First-principles data

[r²SCAN+U and PBEsol+U] SrFeIrO6 (space group P312): highest polar longitudinal frequency = 653 cm-1
[DFT (r2SCAN)] Zn2TeO5 (space group C2/c): highest polar longitudinal frequency = 779 cm-1
[r²SCAN+U+rVV10 and HSE06] MnFeS2 (space group P-4m2): highest polar longitudinal frequency = 352 cm-1
[DFT (r2SCAN)] Y2ZrO5 (space group Pnma): highest polar longitudinal frequency = 674 cm-1
[DFT (r2SCAN)] LaLuO3 (space group R-3): highest polar longitudinal frequency = 575 cm-1
[DFT (r2SCAN)] Ca2VO4Cl (space group Pbcm): highest polar longitudinal frequency = 938 cm-1
[r²SCAN+rVV10 and PBEsol] KGdTe2 (space group R-3m): highest polar longitudinal frequency = 167 cm-1
[DFT (r2SCAN)] BiGaTeO6 (space group P-31c): highest polar longitudinal frequency = 715 cm-1
[r²SCAN and r²SCAN+rVV10] Ba2CaBi2 (space group Cmc2_1): highest polar longitudinal frequency = 203 cm-1
[DFT (r2SCAN)] Ba2Cu2SeSF2 (space group P4mm): highest polar longitudinal frequency = 365 cm-1
[r²SCAN+rVV10 and PBEsol+U] MnIn2Se2S2 (space group C2): highest polar longitudinal frequency = 328 cm-1
[r²SCAN+U and HSE06] LaTi3O7 (space group P2_1/m): highest polar longitudinal frequency = 836 cm-1